Compound  Space group  Case  Method  Remark  Result
reaction Al(CH3)3* → Al(CH3)2* + CH3* on Al-terminated RuAl(100) precovered with 6.5 CH3 per nm²  -  1.07 nm² cell  harmonic transition-state theory on r2SCAN+rVV10//rev-vdW-DF2  the same calculation in rev-vdW-DF2 missed its lab check on clean surfaces' barriers; the layer rearranges into a higher form than its reference, and a lower one may exist; only an estimate, as no saddle converged; may be too fast, as any rise to the separated fragments isn't counted  log10 of the forward rate constant in s⁻¹ (200 °C) -3.9; log10 of the forward rate constant in s⁻¹ (300 °C) -1.4; log10 of the forward rate constant in s⁻¹ (400 °C) 0.3; log10 of the reaction probability per collision from the gas (300 °C, if the layer doesn't block it) -14.1
bare cubic TaN(100), distorted  -  reaction MoO2Cl2 → MoO2Cl* + Cl*, 1.54 nm² cell, gas at 10 Pa  transition-state theory on optB88-vdW//r2SCAN+rVV10  r2SCAN+rVV10 missed its lab check on sticking probabilities; a higher saddle may lie on the way; a structure isn't fully relaxed; its electronic state is in doubt; the ideal slab's distortion is peculiar to this cell; the product can fall back, so it assumes a further step that takes 1 s; the product is barely a minimum; the saddle may be that of another motion  log10 of the net rate per site in s⁻¹, ignoring competing reactions (150 °C) -10.3; log10 of the net rate per site in s⁻¹, ignoring competing reactions (250 °C) -8.2; log10 of the net rate per site in s⁻¹, ignoring competing reactions (350 °C) -6.9; log10 of the net rate per site in s⁻¹, ignoring competing reactions (450 °C) -5.9
W_5/CH$_3$–Si(111) (one CH$_3$ on each top-layer Si atom)  -  lowest form found, unreacted with the surface  DFT (PBEsol)  the same calculation in r2SCAN+rVV10 missed its lab check; rests on an intact structure that is metastable against reacting with the surface  binding energy per atom against isolated adatoms (positive if bound) 4.86 eV; energy to detach one atom as an isolated adatom 7.18 eV; energy to split into adsorbed clusters of 3 and 2 atoms 7.45 eV
dissociation step *CCHC → *CHC + *C on the (10-15) facet of Ru  -  -  rev-vdW-DF2  -  C-C distance in the transition state (breaking bond) 1.87 Å; magnitude of the transition state's imaginary frequency (rigid slab) 330 cm-1; net Bader charge on the adsorbate in the transition state -1.21 e; zero-point correction to the forward barrier -0.09 eV
LuSi  Cmcm  -  RPBE  not checked against measurements  Fermi surface area summed over both spins 18.9 Å⁻²; mean Fermi velocity 5.46 ×10⁵ m/s; density of states at the Fermi level 0.463 states/(eV atom)
amorphous In-Ga-O with In:Ga = 3:1  -  In atom (bonded to 6 O; 2.76 Å from the defect) at an O vacancy holding two H (charge 0; as two H on metals; the missing O was bonded to 3 In; nearest metals In at 1.9 Å, In at 2.1 Å, In at 2.1 Å, In at 3.7 Å and In at 3.7 Å)  r2SCAN meta-GGA  not checked against measurements; a learned potential made the glass; with the core hole its sign may differ  initial-state In 1s binding-energy shift (relative to its element's mean in the defect-free film) 0.09 eV; initial-state In 1s binding-energy shift (relative to the same atom without the defect) 0.11 eV
beta-Si3N4  P63/m  Ta on Si's site, charge 0, spin 1/2, about Cs symmetry, nucleus: N with 3 Si at 1.74 to 1.76 Å, 3.16 Å from the atom with the most spin  HSE06 hybrid DFT  -  net p spin on the atom (in its PAW sphere) 0.008 electrons
layered hexagonal (held flat) GaN with Gd on 16.7% of the cation sites  -  clamped to the wurtzite phase's (0001) plane at 0% biaxial strain, one quasi-random Ga40Gd8N48 cell  DFT (PBEsol)  not checked against measurements  energy relative to the wurtzite film 432.3 meV per formula unit
near-interfacial V_O in an amorphous Al$_2$O$_3$/InGaZnO$_4$ bilayer, both layers amorphous  -  5.1 Å into the amorphous Al2O3 from interface 1, total charge 0, reaction: the O vacancy + H2 → 2 H on its cations  HISS  one path at one site in one model; not checked against measurements  energy of the final state relative to the neutral site alone and H2 in the gas -0.37 eV
dissociative electron attachment to gas-phase Ti(OH)$_4$ producing Ti(OH)$_3$⁻ and OH  -  -  B2GP-PLYP-D3(BJ)//ωB97X-D3(BJ)  not checked against measurements  thermochemical threshold energy at 0 K 4.34 eV
metallic rhodium  Fm-3m, no. 225  vacancy-assisted molybdenum migration, on Rh's site, paired with a vacancy of Rh  r2SCAN meta-GGA  not checked against measurements; a lower, disordered structure isn't counted  migration barrier (in all three dimensions) 2.04 eV; top of the highest hop in which the guest moves (above the lowest guest-vacancy pair) 2.04 eV; solute-vacancy binding energy (positive if they attract) -0.06 eV
clean Mo(110) surface  -  Si atom (in C5H15N2Si; bonded to 2 N and C, and to 2 Mo of the surface) of reacted SiMe2(NMe2)2 (split into C5H15N2Si (on Mo) and CH3 (on Mo)), coverage 0.89 per nm²  PBEsol ΔSCF on r2SCAN+rVV10 geometries  not checked against measurements; other products may be lower  core-level Si 2p3/2 binding-energy shift (relative to Si bonded to 2 N and 2 C in gaseous SiMe2(NMe2)2, after adding the adsorbate-free surface's work function) -0.84 eV
gas-phase dissociative ionization e⁻ + GeMe2I2 → GeMeI2⁺ + CH3 + 2 e⁻  -  -  PBE0-D3(BJ)//ωB97X-D3(BJ)  not checked against measurements  thermochemical threshold energy at 0 K 10.29 eV
AlB2-type titanium diboride  P6/mmm, no. 191  -  RPBE//rev-vdW-DF2  not checked against measurements  harmonic enthalpy of formation at 298 K -1.039 eV/atom
CH$_3$ adsorbate layer on the mixed Mo–N termination of β-Mo$_2$N(001)  -  1.08 nm² cell  rev-vdW-DF2  -  work function (5.6 per nm²) 3.88 eV; mean Bader charge per adsorbate (5.6 per nm²) -0.44 e; work function (7.4 per nm²) 4.40 eV; mean Bader charge per adsorbate (7.4 per nm²) -0.40 e; work function (8.3 per nm²) 4.70 eV; mean Bader charge per adsorbate (8.3 per nm²) -0.38 e
amorphous InGaZnO4  -  O atom (neighbours Zn at 1.86 Å (which has 3 O), In at 2.04 Å (5 O), In at 2.10 Å (5 O); 3.3 Å from the defect) at an O vacancy (charge +2; the missing O was bonded to 2 In and 1 Ga; nearest metals In at 2.3 Å, Ga at 2.9 Å, In at 3.0 Å, Ga at 3.7 Å and Ga at 3.8 Å)  r2SCAN with a full core hole  such values missed their lab check; a learned potential made the glass  shift of the onset of the O K-edge absorption (relative to the same atom without the defect) 0.10 eV; shift of the centroid of the O K-edge absorption (relative to the same atom without the defect) -0.05 eV
amorphous indium gallium zinc oxide with an atomic ratio of In:Ga:Zn = 4:2:3  -  Zn atom (bonded to 4 O at 1.98 to 2.06 Å), defect-free, quenched sample 1  r2SCAN meta-GGA  such values missed their lab check; a learned potential made the glass  quadrupole coupling C_Q of ⁶⁷Zn -12.0 MHz; field-gradient asymmetry η 0.82
the gas-phase reaction Si(CH3)3(N(CH3)2) + Si(OH)(OSiH3)3 → Si(CH3)3(OSi(OSiH3)3) + HN(CH3)2  -  second reactant: a molecular model of a lone silanol; surface modeled: silica  transition-state theory with Eckart tunneling on ωB97M-V//ωB97X-D3(BJ)  not checked against measurements  log10 of the reaction probability per collision (100 °C, high-pressure limit) -11.7; log10 of the reaction probability per collision (200 °C, high-pressure limit) -11.1; log10 of the reaction probability per collision (300 °C, high-pressure limit) -10.7; log10 of the reaction probability per collision (400 °C, high-pressure limit) -10.4
TiF$_4$* + SiH$_3$* -> TiF$_3$* + SiH$_3$F* on Si-terminated C54-TiSi$_2$ (111)  -  -  harmonic transition-state theory on optB88-vdW//rev-vdW-DF2  the same calculation in rev-vdW-DF2 missed its lab check on barriers; only an estimate, as no saddle converged  log10 of the forward rate constant in s⁻¹ (200 °C, per site at unit coverages) 7.3; log10 of the forward rate constant in s⁻¹ (300 °C, per site at unit coverages) 8.1; log10 of the forward rate constant in s⁻¹ (400 °C, per site at unit coverages) 8.7; log10 of the backward rate constant in s⁻¹ (300 °C, per site at unit coverages) 6.8
the aqueous conversion of [In(NH2OH)(H2O)5]³⁺ (octahedral, singlet, ligand bound by 1 O on N, protonated at amine N) to [In(NH2OH)(H2O)6]³⁺ (capped octahedral, singlet, ligand bound by 1 O on N, protonated at amine N)  -  balanced by liquid water; ligand, in any protonation state: hydroxylamine  r2SCAN-D4/SMD//B3LYP-D4 with no outer waters  not checked against measurements  standard Gibbs energy change at 25 °C 7.2 kJ/mol
osmium  P6$_3$/mmc, no. 194  O$_\text{i}$, under 1 bar each of H2O and H2, if no compound forms  PBEsol on rescaled r2SCAN geometries  the same calculation in r2SCAN missed its lab check on heats of solution  log10 of the solubility in O atoms per host atom (100 °C) -70.1; log10 of the solubility in O atoms per host atom (400 °C) -39.9; log10 of the solubility in O atoms per host atom (800 °C) -25.7
the reaction C2H5* → CH3* + CH2* on Al-terminated γ-TiAl(110)  -  -  r2SCAN+rVV10//rev-vdW-DF2  the same calculation in rev-vdW-DF2 missed its lab check; the slab's lower magnetic state isn't used  activation barrier from the adsorbed reactant 1.16 eV
Pca2_1 HfO$_2$ (100) slab in vacuum (6 cation layers)  -  polar axis c, 1×2 cell, bare, doped with 2 Y for Hf and 1 O vacancy per 51 Å² cell, dopants in the outermost cation layer  one-shot HSE06 on r2SCAN+rVV10 orbitals and geometries  the same calculation in r2SCAN+rVV10 missed its lab check; the doped film is only metastable; the doped film is only metastable with the dopants in the middle  segregation energy from the film's middle (negative if favorable) -0.520 eV per Y
Si$_{40}$O$_{40}$N$_{18}$C$_{10}$H$_{14}$ model of amorphous SiOCN with 11 at.% hydrogen  -  one Kr atom, at one cell's bottleneck, in a ring of 9 Si, 2 C, 4 N and 3 O atoms, centred 1.82 Å from the nearest atom of the undisturbed glass, closest contact Kr to H 2.44 Å  r2SCAN+rVV10  not checked against measurements; the glass is a bond-switching model  barrier to permeation (highest point of the easiest path through the glass, relative to the free gas) 1.72 eV; barrier to diffusion (highest point of the easiest path through the glass, relative to the lowest site) 2.07 eV; zero-point correction to the barrier to permeation 0.02 eV